DFT results

Pca2₁ ZrO2 with 6.25% Y on cation sites, compensated by vacancies on 1.56% of O sites, (001) layer strained biaxially by -2%, random alloy modelled by a single Zr30Y2O63 SQS, no domain walls, long axis as 1 and polarization direction as 3, fluorite taken as the nonpolar reference by DFT-r2SCAN (remark: not checked against measurements) => elastic constant C11 408 GPa, elastic constant C22 382 GPa, elastic constant C33 403 GPa, elastic constant C23 144 GPa, elastic constant C13 131 GPa, elastic constant C12 187 GPa
low-density a-InGaZnO4 model with ρ = 4.75 g·cm⁻³, O atom (bonded to 1 In, 1 Ga and 1 Zn; 3.21 Å from the defect) at an O vacancy (charge +2; the missing O was bonded to 3 In and 1 Ga; nearest metals In at 2.4 Å, In at 2.6 Å, Ga at 2.7 Å, In at 3.0 Å and Zn at 3.6 Å) by LAK on r2SCAN geometries (remark: such values missed their lab check; a learned potential made the glass; the structure isn't a minimum in HSE06; includes a lasting rearrangement of the glass) => ¹⁷O QCC (C_Q) 4.94 MHz
a-Al2O3 (7.2 OH/nm²), reaction HCOOH → O2CH* + H* (by O-H scission), slab cell with a surface area of 1.11 nm² by HSE06-D3(BJ)//r2SCAN+rVV10 (remark: r2SCAN+rVV10 missed its lab check on barriers; one patch of a glass that a learned potential made; the slab has a lower form) => E_TS − E(separated reactants) -0.97 eV
cubic Ru (ruthenium) (Fm-3m), Sc_Ru at the (111) intrinsic stacking fault by r2SCAN (VASP) (remark: not checked against measurements) => segregation energy at the site closest to the fault plane (negative = bound) 0.455 eV, segregation energy at the lowest-energy site near the fault (negative = bound) -0.113 eV
gas-phase dissociative ionization e⁻ + GaH2Ph → GaH2⁺ + Ph + 2 e⁻ by CCSD(T)//ωB97X-D3(BJ) (remark: not checked against measurements) => thermodynamic energy threshold E_thr at 0 K 10.79 eV
Si2ON2 (Cmc21), Cl on N's site by DFT-r2SCAN => d_NN(Cl–Si) at q = -2 2.55 angstrom, displacement of Cl from the lattice site in charge state -2 2.26 angstrom
Si (silicon), Mn_i defect, charge 0, spin 3/2, about C3v symmetry, nucleus: Si with 4 Si at 2.36 to 2.42 Å and 1 Mn at 2.70 Å, 2.7 Å from the atom with the most spin, mean of 3 alike by PBEsol on HSE06 geometries (remark: the isotropic part lacks core polarization) => isotropic hyperfine constant a(²⁹Si) -1.65 MHz, A_dip(²⁹Si) (A∥ = A_iso + 2A_dip) -1.87 MHz
gaseous AlHPh, name: hydrido(phenyl)aluminium by ωB97M-V without VV10//ωB97X-D3(BJ) => electric dipole moment 0.91 D
Si on C's site near the interface of SiO2 on 4H-SiC(11-20), 6.8 Å into the 4H-SiC from interface 2, at a site bonded to 4 Si by DFT-r2SCAN (remark: one site in one model; the same calculation in HSE06 missed its lab check) => E(+1/0) − E_V in terms of the 4H-SiC valence band edge 0.03 eV
an extra Ta atom in amorphous Ta36Si14N50, relaxed from the largest voids, mean over sites by RPBE on r2SCAN geometries (remark: not checked against measurements; a learned potential made the glass; the glass settled further at some sites) => solution energy relative to bulk Ta -0.19 eV
aqueous conversion of [Cu(C2H5O7P2)(OH)(H2O)2]²⁻ (square pyramidal, doublet, ligand bound by 2 phosphoryl O, protonated at alcohol O and phosphoryl O) to [Cu(C2H5O7P2)(OH)(H2O)]²⁻ (seesaw, doublet, ligand bound by 2 phosphoryl O, protonated at alcohol O and phosphoryl O), balanced by liquid water; ligand, in any protonation state: 1-hydroxyethane-1,1-diphosphonate by PBE0-D3(BJ)/SMD//B3LYP-D4 with no outer waters (remark: not checked against measurements) => standard free energy change ΔG° at 25 °C 2.1 kJ/mol
adsorbed NH3 + adsorbed F → adsorbed NH2 + adsorbed HF on Si-terminated TaSi2(10-12) by r2SCAN+rVV10//rev-vdW-DF2 (remark: the same calculation in rev-vdW-DF2 missed its lab check; the saddle is mainly another motion than the bond's breaking) => energy barrier measured from the isolated adsorbed reactants 1.33 eV
MoO2I2* + BH2* → MoO2I* + BH2I* on Mo(110) by harmonic transition-state theory on rev-vdW-DF2 (remark: this method missed its lab check on barriers; no saddle, and the path may rise further; a reactant or product has no intact minimum) => log₁₀(k_1/s⁻¹), forward step, per site with θ = 1 for each adsorbed reactant, T = 200 °C -3.7, log₁₀(k_1/s⁻¹), forward step, per site with θ = 1 for each adsorbed reactant, T = 300 °C -0.9, log₁₀(k_1/s⁻¹), forward step, per site with θ = 1 for each adsorbed reactant, T = 400 °C 1.1
gas-phase reaction ZrCp2Cl2 + NH3 → ZrCpCl2(NH2) + CpH by ωB97M(2)//PBE0-D3(BJ) (remark: not checked against measurements) => heat of reaction at 298 K (ΔH, negative if exothermic) 94.4 kJ/mol
perovskite-type SrSnO3, orthorhombic Pnma, fully relaxed, pseudocubic setting with a ≤ b ≤ c by DFT (LDA) (remark: the same calculation in PBEsol on the r2SCAN+rVV10 structure missed its lab check) => clamped-ion permittivity ε_∞,a 4.35, optical dielectric constant along the b axis 4.38, optical permittivity ε_∞ along c 4.38
bilayer of α-In2Se3 (fourfold side down) on α-In2Se3 (fourfold side up) midway between AcBbA BcCaB and AcBbA CaAbC stacking, at 2 GPa vertical pressure, sites listed from the bottom up, capitals for anions by DFT (LDA) (remark: not checked against measurements; a layer's own planes slip at some shifts, so it may keep its form only by symmetry) => energy (enthalpy) relative to AcBbA BcCaB stacking 46.29 meV per unit cell, perpendicular distance between facing atomic planes of neighbouring layers 2.770 angstrom
HfO2 in the tetragonal P42/nmc phase with 6.25% lanthanum and 3.12% molybdenum substitution on the cation sublattice, stress-free, Hf29La2MoO64 SQS supercell, one configuration by DFT-r2SCAN (remark: not checked against measurements; the tetragonal cell is distorted, and is tetragonal only on average) => mean optical dielectric constant 4.76
wurtzite-type AlN with erbium substituted on 8.33% of the cation sites, stress-free, single Al44Er4N48 special quasirandom structure, collective polarization reversal through the hexagonal-BN-like intermediate by DFT (LDA) (remark: not checked against measurements) => transition-state energy for polarization switching, relative to the initial polar state 176.6 meV per formula unit, E_reversed − E_initial (dopants fixed in place) 0.4 meV per formula unit, spontaneous polarization P_s (half the switched charge along c) 128.4 μC/cm2
a-SiO2 (4.1 OH/nm²), reaction O-[C5H13O2Si]* + MoO2Cl2 → O-MoOCl2(O[C5H13O2Si])* at a full inhibitor layer of trimethoxy(propyl)silane (bound by Si(nPr)(OMe)3 + H* → SiC5H13O2* + CH4O; 2.8 per nm²), less one molecule per cell,, slab cell with a surface area of 1.45 nm² by HSE06-D3(BJ)//r2SCAN+rVV10 (remark: not checked against measurements; one patch of a glass that a learned potential made; the slab has a lower form) => reaction energy from the separated reactants to the adsorbed products -0.22 eV
adlayer of tmeda on Co/Si-terminated CoSi(100), 1.56 nm² cell, tmeda: tetramethylethylenediamine by r2SCAN+rVV10//rev-vdW-DF2 (remark: not checked against measurements; lies above a mixture of thinner and denser layers in rev-vdW-DF2; the slab's lower magnetic state isn't used) => mean energy of adsorption per adsorbed species at 1.9 nm⁻² (more negative = stronger binding, zero = unbound) -1.65 eV
the gas-phase ion-pair formation e⁻ + AlFCl → AlCl⁺ + F⁻ + e⁻ by B2GP-PLYP-D3(BJ)//ωB97X-D3(BJ) (remark: not checked against measurements) => thermodynamic energy threshold E_thr at 0 K 10.42 eV
CHNH* → HCN* + H* on Ni(111) by harmonic transition-state theory on RPBE//rev-vdW-DF2 => log₁₀ of the forward rate constant k_f (s⁻¹) at 200 °C 2.1, log₁₀ of the forward rate constant k_f (s⁻¹) at 300 °C 4.2, log₁₀ of the forward rate constant k_f (s⁻¹) at 400 °C 5.6, log₁₀(k_−1/s⁻¹), reverse step, per site with θ = 1 for each reacting adsorbate, T = 300 °C 1.7
the gas-phase dissociation GaHI⁺ → GaH + I⁺ by ωB97M-V//ωB97X-D3(BJ) (remark: not checked against measurements) => 0 K dissociation energy 4.72 eV
Au cluster of 5 atoms on θ-TaN(0001) with the next N layer fully replaced by NH, lowest-energy 2D structure, lying flat by DFT-PBEsol (remark: an idealized termination) => smallest Au-Au separation within the cluster 2.57 angstrom, min. distance to a surface hydrogen atom 2.36 angstrom, Σq_Bader over the cluster atoms -0.61 e, net spin magnetization of the cluster by Hirshfeld partitioning 0.0 μB, E_adh (vs. isolated cluster at its as-adsorbed geometry, positive if bound) 1.65 eV
isolated slab of 10 cation layers cleaved from bulk rutile SnO2 (P42/mnm) along the (101) plane, no adsorbates by r2SCAN+rVV10 (remark: not checked against measurements) => mean bond length in cation plane 1 from each surface, averaged over both sides 2.041 angstrom, mean bond length in cation plane 2 from each surface, averaged over both sides 2.061 angstrom, mean bond length in cation plane 3 from each surface, averaged over both sides 2.062 angstrom, mean bond length in cation plane 4 from each surface, averaged over both sides 2.061 angstrom, mean bond length in cation plane 5 from each surface, averaged over both sides 2.061 angstrom
a-TiO2 substrate with 4.1 OH per nm² after the Ru(DMBD)(CO)3 precursor has reacted to give surface-bound Ru(DMBD)(CO)2 and free CO, reaction Ru(dmbd)(CO)2* + H2 → Ru(dmbd)(CO)(H2)* + CO, slab cell with a surface area of 1.46 nm² by r2SCAN+rVV10 (remark: one patch of a glass that a learned potential made) => length of the new Ru-H bond in the product 1.82 angstrom
samarium aluminate perovskite by DFT-PBEsol => static dielectric constant ε_0 (at 0 K) 19.1
tetragonal (P42/nmc) ZrO2 with Ca on 6.25% of the cation sites and compensating vacancies on 3.12% of the O sites, clamped to the polar phase's (001) plane at -2% biaxial strain, in its own lowest orientation, one quasi-random Zr30Ca2O62 cell by r2SCAN+rVV10 (remark: this method missed its lab check) => mean static relative permittivity at constant strain 36.2, out-of-plane static k value at fixed strain (4-fold axis perpendicular to the film plane) 22.0, smallest eigenvalue of the static ε_r tensor at zero strain change 21.9, middle eigenvalue of the static dielectric tensor at fixed strain 39.6, largest eigenvalue of the static dielectric tensor at fixed strain 47.1
Ti vacancy in a stack of monoclinic ZrO2(010) between TiN(001) electrodes with 5.5 more O per nm², in the interfacial atomic layer of the electrode at interface 1, 5 N and 1 O nearest neighbours, areal density 9.2×10¹³ cm⁻² by DFT-r2SCAN (remark: one site in one model) => min. O-N dist. across vacancy 2.88 angstrom
F-substituted a-HfO2, 1.7 of the initial 6.7 OH per nm² exchanged for F, A = 1.20 nm² per surface cell by r2SCAN+rVV10 (remark: one patch of a glass that a learned potential made) => shift of the vacuum level from the unmodified surface, relative to the potential deep in the slab 0.46 eV
SiI2(CH3)2* → SiI(CH3)2* + I* on Cu(111) by r2SCAN+rVV10//rev-vdW-DF2 (remark: not checked against measurements; an adsorbate has partly split) => reaction energy for separately adsorbed reactants and products -1.66 eV
gas-phase cleavage of the parent ion C2H5Br⁺ into the fragment ion CH3CHBr⁺ and atomic H, parent molecule: bromoethane by ωB97M-V//ωB97X-D3(BJ) (remark: not checked against measurements) => 0 K dissociation energy 1.75 eV